- ZrVN2 [P-6m2, No. 187], pressure: 7.5 GPa: PBEsol density of states within about 0.2 eV of the Fermi level 0.467 states/eV per atom, mean Fermi velocity 3.183 10⁵ m/s
- MgZn3O4 [Pm]: PET-OMat-S (machine-learned potential) volume 12.4 Å³/atom
- Ru3Zr2N5 [R-3m]: PET-OMat-S (machine-learned potential) bulk modulus 286 GPa
- HfPd2Te4Se2 [P3m1, No. 156]: vdW-DF-cx density of states within about 0.2 eV of the Fermi level 0.490 states/eV per atom
- V2MoRu [Fm-3m, No. 225], pressure: 6 GPa: r2SCAN lowest optical phonon at the zone centre (negative if imaginary) 212.4 cm⁻¹
- TiSn3S2Se6 [P3m1, No. 156], pressure: 1.5 GPa: PBE0 (remark: doubtful: the step to a band edge, which was taken from another method's bands, may not hold here) calculated band gap 1.32 eV
- GeSSe, sheet, +1% biaxial strain in its plane: PBEsol (remark: doubtful: it includes the strain energy of another functional's geometry) energy relative to the unstrained cell 8.793 meV/atom
- PtPd [R-3m, No. 166]: PBE volume 15.4 Å³/atom
- HfZr2TiO8 [P2], +1.5% shear strain between [010] and [001]: GLLB-SC (remark: doubtful) hole mass (harmonic mean over directions) 3.714 m_e
- HfSSe [P3m1]: rev-vdW-DF2 bulk modulus 36 GPa
- CuPt-ordered InGaAs2, biaxial ε∥ = -2%, (0001) plane: MACE-MPA-0 (machine-learned potential) energy relative to the unstrained cell 7.550 meV/atom, mean in-plane stress, positive in tension -2.322 GPa
- CuPt-type Ga2AsSb: PBE volume 26.9 Å³/atom